crystal & case & theory & remark & Arrhenius activation energy E$_{a}$,des for desorption of the intact molecule, T = 400 °C [eV] & log10[k$_{des}$,mol (s⁻¹)] at 250 °C & log10[k$_{des}$,mol (s⁻¹)] at 400 °C & log10[k$_{des}$,mol (s⁻¹)] at 550 °C \\
\hline
bare TiN(100) & MoOCl4 adsorbed on a full inhibitor layer of acetylacetone (enol) (bound by Hacac → C5H7O2* + ½ H2; 3.4 per nm²), 1.78 nm² cell & transition-state theory on rev-vdW-DF2//r2SCAN+rVV10 & not checked against measurements; each molecule is taken to wait as the bound ion; its electronic state is in doubt; the adsorbed precursor is ionized, so this holds only at about one per cell; with estimated vibrations & 2.07 & -3.4 & 1.1 & 3.9 \\